Calculated properties

## V_O + F near the interface of o-Hf0.5Zr0.5O2(100) on amorphous SiO2, d = 5.9 Å from interface 1, in the o-Hf0.5Zr0.5O2 region
HSE06 hybrid DFT results
remark: one site in one model; not checked against measurements
binding energy (positive if bound) relative to interstitial F 3.5 Å into the orthorhombic Hf0.5Zr0.5O2 (Fermi level at the VBM of orthorhombic Hf0.5Zr0.5O2): 3.76 eV
binding energy (positive if bound) relative to interstitial F 3.5 Å into the orthorhombic Hf0.5Zr0.5O2 (Fermi level at mid-gap of orthorhombic Hf0.5Zr0.5O2): 3.76 eV
binding energy (positive if bound) relative to interstitial F 3.5 Å into the orthorhombic Hf0.5Zr0.5O2 (Fermi level at the CBM of orthorhombic Hf0.5Zr0.5O2): -0.19 eV